Relaxed structures from a DFT study of Al on Si's site next to interstitial O in SiC (P63mc)

They can include metastable forms and reference structures, such as a clean host or a free molecule. Learned potentials proposed many of the starting structures, and made any amorphous part.

A periodic cell (AlC200OSi199, charge -1), relaxed in r2SCAN:
401
Lattice="15.3894 0 0 -7.6947 13.3276 0 0 0 20.1543" pbc="T T T"
Si -0.001 0.003 0
Si 3.078 0.003 0.001
Si 6.157 0.003 0
Si 9.234 0.002 0.001
Si 12.31 0.002 0.001
Si -1.541 2.668 0
Si 1.538 2.668 0
Si 4.617 2.668 0
Si 7.696 2.668 0
Si 10.772 2.67 0.001
Si 3.078 5.332 -0.001
Si 1.539 7.997 0
Si 4.616 7.997 0
Si 0.001 10.664 0
Si 3.078 10.662 0.001
Si 6.154 10.664 0
C -0.002 0.006 1.889
C 3.078 0.006 1.889
C 6.157 0.006 1.889
C 9.235 0.003 1.89
C 12.309 0.003 1.891
C -1.542 2.671 1.89
C 1.538 2.67 1.889
C 4.617 2.67 1.889
C 7.697 2.671 1.89
C 10.772 2.677 1.893
C -3.074 5.345 1.877
C -0.001 5.336 1.887
C 3.078 5.334 1.889
C 6.156 5.336 1.887
C 9.23 5.345 1.877
C -4.617 8.01 1.877
C -1.536 8.006 1.881
C 1.539 7.999 1.889
C 4.616 7.999 1.889
C 7.691 8.006 1.881
C -6.157 10.671 1.885
C -3.077 10.671 1.885
C 0.002 10.667 1.889
C 3.078 10.663 1.891
C 6.153 10.667 1.889
Si -0.002 1.783 2.52
Si 3.078 1.783 2.52
Si 6.157 1.783 2.52
Si 9.235 1.78 2.524
Si 12.309 1.78 2.524
Si 1.537 4.447 2.52
Si 4.618 4.447 2.52
Si -1.542 4.45 2.517
Si 7.697 4.45 2.517
Si 10.772 4.468 2.503
Si -3.078 7.126 2.507
Si -0.001 7.113 2.518
Si 3.078 7.111 2.521
Si 6.157 7.113 2.518
Si 9.233 7.126 2.507
Si -4.617 9.786 2.514
Si -1.539 9.782 2.515
Si 1.539 9.776 2.522
Si 4.617 9.776 2.522
Si 7.694 9.782 2.515
Si -6.158 12.448 2.52
Si -3.077 12.448 2.52
Si 0.001 12.444 2.522
Si 3.078 12.439 2.522
Si 6.154 12.444 2.522
C -0.005 1.785 4.413
C 3.078 1.786 4.414
C 6.16 1.785 4.413
C 9.241 1.778 4.424
C 12.303 1.778 4.424
C 1.536 4.448 4.414
C 4.619 4.448 4.414
C -1.545 4.454 4.41
C 7.7 4.454 4.41
C 10.772 4.498 4.385
C -3.077 7.144 4.394
C -0.003 7.115 4.413
C 3.078 7.11 4.417
C 6.158 7.115 4.413
C 9.232 7.144 4.394
C -4.617 9.796 4.408
C -1.54 9.788 4.407
C 1.538 9.773 4.418
C 4.618 9.773 4.418
C 7.695 9.788 4.407
C 0.003 12.445 4.415
C 3.078 12.431 4.416
C 6.152 12.445 4.415
C -6.159 12.453 4.415
C -3.075 12.453 4.415
Si -0.007 0.01 5.044
Si 3.078 0.01 5.04
Si 6.162 0.01 5.044
Si 1.535 2.67 5.039
Si 4.62 2.67 5.039
Si 7.701 2.673 5.039
Si 10.772 2.724 4.989
Si 13.844 2.673 5.039
Si -0.004 5.337 5.04
Si 3.078 5.332 5.04
Si 6.159 5.337 5.04
Si -3.072 5.378 5.021
Si 9.227 5.378 5.021
Si -4.617 8.024 5.029
Si -1.538 8.016 5.034
Si 1.537 7.996 5.042
Si 4.618 7.996 5.042
Si 7.693 8.016 5.034
Si -6.157 10.678 5.037
Si -3.077 10.678 5.037
Si -0.002 10.665 5.037
Si 3.078 10.655 5.047
Si 6.158 10.665 5.037
Si 1.548 13.318 5.048
Si 4.607 13.318 5.048
C 10.772 3.098 6.808
C 3.078 0.01 6.928
C 6.171 0.011 6.933
C 15.374 0.011 6.933
C 1.535 2.668 6.925
C 4.62 2.668 6.925
C 7.715 2.673 6.917
C 13.83 2.673 6.917
C -0.002 5.336 6.927
C 3.078 5.327 6.927
C 6.157 5.336 6.927
C -3.039 5.465 6.893
C 9.194 5.465 6.893
C -4.617 8.041 6.917
C -1.53 8.033 6.92
C 1.536 7.988 6.93
C 4.619 7.988 6.93
C 7.685 8.032 6.92
C -0.018 10.64 6.922
C 3.078 10.632 6.94
C 6.173 10.64 6.922
C -6.157 10.682 6.925
C -3.077 10.682 6.925
C 1.519 13.239 6.93
C 4.636 13.239 6.93
Si 9.165 3.731 7.531
Si 12.379 3.731 7.531
Si 10.772 6.273 7.548
Si 1.531 0.892 7.56
Si 4.624 0.892 7.56
Si 7.727 0.889 7.578
Si 13.817 0.889 7.578
Si -0.007 3.552 7.561
Si 3.078 3.551 7.56
Si 6.162 3.552 7.561
Si 1.538 6.211 7.561
Si 4.617 6.211 7.561
Si -1.518 6.276 7.558
Si 7.673 6.276 7.558
Si -3.074 8.908 7.556
Si -0.003 8.882 7.562
Si 3.078 8.861 7.566
Si 6.158 8.882 7.562
Si 9.229 8.908 7.556
Si 1.506 11.479 7.573
Si 4.65 11.479 7.573
Si -4.617 11.562 7.558
Si -1.537 11.557 7.562
Si 7.692 11.557 7.562
Si 10.772 0.457 7.749
O 10.772 2.055 7.761
C 9.156 3.615 9.384
C 12.388 3.615 9.384
C 10.772 6.229 9.442
C 1.536 0.883 9.455
C 4.619 0.883 9.455
C 7.714 0.872 9.468
C 13.83 0.872 9.468
C 0.012 3.544 9.452
C 3.078 3.545 9.454
C 6.143 3.544 9.452
C -1.532 6.236 9.452
C 1.539 6.207 9.455
C 4.616 6.207 9.455
C 7.687 6.236 9.452
C -3.078 8.889 9.452
C -0.008 8.863 9.457
C 3.078 8.857 9.459
C 6.163 8.863 9.457
C 9.233 8.889 9.452
C -1.54 11.544 9.457
C 1.506 11.474 9.467
C 4.65 11.474 9.467
C 7.695 11.544 9.457
C -4.617 11.55 9.454
C 10.772 0.569 9.575
Al 10.772 2.569 9.913
Si 1.539 2.661 10.076
Si 4.616 2.661 10.076
Si 7.712 2.676 10.055
Si 13.832 2.676 10.055
Si -3.073 5.323 10.06
Si -0.006 5.323 10.072
Si 3.078 5.32 10.077
Si 6.161 5.323 10.072
Si 9.228 5.323 10.06
Si -1.543 7.99 10.08
Si 1.535 7.98 10.08
Si 4.62 7.98 10.08
Si 7.698 7.99 10.08
Si 10.772 7.994 10.072
Si -0.018 10.625 10.089
Si 3.078 10.631 10.084
Si 6.174 10.625 10.089
Si -6.154 10.661 10.078
Si -3.08 10.661 10.078
Si 1.517 13.234 10.142
Si 4.638 13.234 10.142
Si -4.617 13.326 10.077
Si -1.531 13.324 10.079
Si 7.686 13.324 10.079
C 10.772 2.636 11.985
C 1.538 2.658 11.967
C 4.617 2.658 11.967
C 7.701 2.658 11.957
C 13.844 2.658 11.957
C -0.003 5.323 11.964
C 3.078 5.322 11.967
C 6.158 5.323 11.964
C 9.236 5.322 11.958
C 12.308 5.322 11.958
C -1.544 7.988 11.97
C 1.536 7.985 11.97
C 4.619 7.985 11.97
C 7.7 7.988 11.97
C 10.772 7.991 11.964
C -0.01 10.645 11.979
C 3.078 10.646 11.975
C 6.166 10.645 11.979
C -3.08 10.657 11.969
C 9.235 10.657 11.969
C -4.617 13.323 11.967
C -1.54 13.319 11.971
C 1.518 13.294 12.015
C 4.638 13.294 12.015
C 7.696 13.319 11.971
Si -0.01 1.773 12.59
Si 3.078 1.773 12.596
Si 6.165 1.773 12.59
Si 9.251 1.771 12.588
Si 12.294 1.771 12.588
Si -1.548 4.431 12.587
Si 1.536 4.435 12.593
Si 4.62 4.435 12.593
Si 7.703 4.431 12.587
Si 10.772 4.399 12.571
Si -3.083 7.091 12.591
Si -0.005 7.098 12.595
Si 3.078 7.099 12.596
Si 6.16 7.098 12.595
Si 9.238 7.091 12.591
Si -4.617 9.766 12.596
Si -1.546 9.761 12.603
Si 1.535 9.763 12.601
Si 4.62 9.763 12.601
Si 7.701 9.761 12.603
Si -6.155 12.435 12.597
Si -3.079 12.435 12.597
Si -0.012 12.422 12.62
Si 3.078 12.424 12.613
Si 6.167 12.422 12.62
C -0.001 1.771 14.491
C 3.078 1.773 14.493
C 6.156 1.771 14.491
C 9.227 1.765 14.499
C 12.317 1.765 14.499
C -1.541 4.435 14.489
C 1.538 4.437 14.491
C 4.617 4.437 14.491
C 7.696 4.435 14.489
C 10.772 4.437 14.487
C -3.08 7.101 14.491
C -0.002 7.101 14.493
C 3.078 7.102 14.493
C 6.157 7.101 14.493
C 9.235 7.101 14.491
C -4.617 9.768 14.493
C -1.543 9.766 14.499
C 1.537 9.766 14.498
C 4.618 9.766 14.498
C 7.698 9.766 14.499
C -6.154 12.435 14.495
C -3.08 12.435 14.495
C -0.009 12.426 14.511
C 3.078 12.428 14.508
C 6.165 12.426 14.511
Si 1.537 2.66 15.112
Si 4.618 2.66 15.112
Si 7.698 2.658 15.113
Si 10.772 2.657 15.104
Si 13.847 2.658 15.113
Si -0.004 5.323 15.111
Si 3.078 5.325 15.113
Si 6.159 5.323 15.111
Si 9.238 5.322 15.108
Si 12.306 5.322 15.108
Si -1.543 7.988 15.114
Si 1.537 7.989 15.115
Si 4.618 7.989 15.115
Si 7.698 7.988 15.114
Si 10.772 7.99 15.111
Si -6.154 10.658 15.116
Si -3.08 10.658 15.116
Si -0.004 10.653 15.122
Si 3.078 10.655 15.121
Si 6.159 10.653 15.122
Si -7.692 13.324 15.119
Si -4.617 13.324 15.115
Si -1.542 13.324 15.119
Si 1.535 13.322 15.119
Si 4.62 13.322 15.119
C 0.001 -0.001 17.009
C 3.078 -0.001 17.006
C 6.154 -0.001 17.009
C -1.538 2.663 17.006
C 1.538 2.664 17.005
C 4.617 2.664 17.005
C 7.694 2.663 17.006
C 10.772 2.662 17.003
C 0 5.328 17.003
C 3.078 5.328 17.004
C 6.155 5.328 17.003
C 9.233 5.328 17.002
C 12.312 5.328 17.002
C -4.617 7.995 17.002
C -1.539 7.993 17.004
C 1.539 7.992 17.006
C 4.617 7.992 17.006
C 7.694 7.993 17.004
C -6.156 10.661 17.006
C -3.079 10.661 17.006
C 0 10.657 17.011
C 3.078 10.657 17.011
C 6.156 10.657 17.011
C 1.538 13.323 17.011
C 4.617 13.323 17.011
Si 1.539 0.888 17.636
Si 4.616 0.888 17.636
Si 7.695 0.888 17.636
Si 10.772 0.888 17.635
Si 13.849 0.888 17.636
Si -0.002 3.552 17.634
Si 3.078 3.552 17.634
Si 6.157 3.552 17.634
Si 9.235 3.551 17.632
Si 12.31 3.551 17.632
Si -1.54 6.217 17.631
Si 1.538 6.216 17.633
Si 4.617 6.216 17.633
Si 7.695 6.217 17.631
Si 10.772 6.217 17.629
Si -3.078 8.884 17.632
Si 0 8.882 17.635
Si 3.078 8.881 17.636
Si 6.155 8.882 17.635
Si 9.233 8.884 17.632
Si -1.539 11.55 17.636
Si 1.539 11.548 17.638
Si 4.616 11.548 17.638
Si 7.694 11.55 17.636
Si -4.617 11.551 17.635
C 1.539 0.891 19.532
C 4.617 0.891 19.532
C 7.695 0.89 19.533
C 10.772 0.891 19.534
C 13.849 0.89 19.533
C -0.001 3.555 19.532
C 3.078 3.555 19.531
C 6.156 3.555 19.532
C 9.234 3.557 19.53
C 12.311 3.557 19.53
C -1.537 6.223 19.526
C 1.539 6.22 19.53
C 4.616 6.22 19.53
C 7.692 6.223 19.526
C 10.772 6.224 19.525
C -3.077 8.889 19.527
C 0.002 8.886 19.53
C 3.078 8.884 19.532
C 6.153 8.886 19.53
C 9.232 8.889 19.527
C -4.617 11.554 19.53
C -1.538 11.553 19.532
C 1.54 11.551 19.534
C 4.615 11.551 19.534
C 7.693 11.553 19.532
Si -3.077 5.336 20.146
Si 9.232 5.336 20.146
Si -4.617 8.002 20.146
Si -1.537 8 20.149
Si 7.693 8 20.149
Si -0.001 5.333 20.152
Si 6.156 5.333 20.152
Si -6.157 10.666 20.151
Si -3.078 10.666 20.151
